Calculated properties

Task: estimate the transition-state theory on rev-vdW-DF2//r²SCAN+rVV10 result for the reaction C4H10O3P* + H2 → BuPO3H2 + H* at a full inhibitor layer of butylphosphonic acid (bound by BuPO3H2 → PC4H10O3* + ½ H2; 5.6 per nm²) on clean (100)-oriented TiN surface (A = 1.78 nm², P = 10 Pa) (remark: r2SCAN+rVV10 missed its lab check on layers' densities and losses).
Answer: Arrhenius activation energy of the gaseous product's desorption step, 250 °C 1.32 eV and log10 of the rate coefficient for desorption of the gaseous product in s⁻¹ at 250 °C 9.9

Task: estimate the transition-state theory on r²SCAN+rVV10 result for tetrakis(ethylmethylamido)hafnium adsorbed on amorphous HfO2 with 6.7 F per nm² (1.19 nm² cell, gas at 10 Pa) (remark: not checked against measurements; crowded by its periodic images; one patch of a glass that a learned potential made; the slab has a lower form).
Answer: log10 θ$_{eq}$ of the intact molecule at 250 °C, neglecting reactions 0.0

Q: What does optB88-vdW//r²SCAN+rVV10 give for the reaction O-H* + Cu(hfac)2 → O-Cu(hfac)* + Hhfac (Cu(hfac)2 = bis(hexafluoroacetylacetonato)copper) on methylated amorphous SiO2 (a model of SiOCH), with 2.8 Si-CH3 and 1.4 OH per nm² (2.90 nm² cell) (remark: r2SCAN+rVV10 missed its lab check on barriers; one patch of a glass that a learned potential made; the slab may have a lower form)?
A: The activation barrier relative to the adsorbed state is 1.25 eV and the E$_{TS}$ − E(separated reactants) is -0.25 eV.

Task: estimate the optB88-vdW//r²SCAN+rVV10 result for the reaction Hf(MeCp)2Me(OMe) → Hf(MeCp)2(OMe)* + Me* (Hf(MeCp)2Me(OMe) = methoxo(methyl)bis(methylcyclopentadienyl)hafnium) at a full inhibitor layer of aniline (bound by aniline → C6H6N* + ½ H2; 2.7 per nm²), less one molecule per cell, on bare W(110) (1.48 nm² cell) (remark: not checked against measurements; a lower path may exist; an unconfirmed saddle).
Answer: E$_{TS}$ − E(separated reactants) -0.13 eV, activation barrier relative to the adsorbed state 1.15 eV and shift of the transition-state energy by the inhibitor, inhibited less uninhibited surface, each at its best site 2.28 eV

Q: What does transition-state theory on r²SCAN+rVV10 give for the reaction C5H9O2* + H2O → tBuCOOH + OH* at a full inhibitor layer of pivalic acid (bound by tBuCOOH → C5H9O2* + ½ H2; 3.8 per nm²) on bare Ru(0001) surface (A = 1.57 nm², P = 10 Pa) (remark: this method missed its lab check on layers' densities and losses; with estimated vibrations)?
A: The activation energy for reaction out of the adsorbed state from the Arrhenius equation at 250 °C is 0.75 eV, the log₁₀ of the Arrhenius prefactor for the surface reaction starting from the adsorbed state, in s⁻¹, at 250 °C is 12.9, the log10 k$_{fwd}$ (k$_{fwd}$ in s⁻¹, adsorbed reactant) at 250 °C is 5.7, the Arrhenius activation energy of the gaseous product's desorption step, 250 °C is 1.20 eV, the log10(A$_{des}$ / s⁻¹) for the gaseous product at 250 °C is 19.5 and the log10 of the rate coefficient for desorption of the gaseous product in s⁻¹ at 250 °C is 7.9.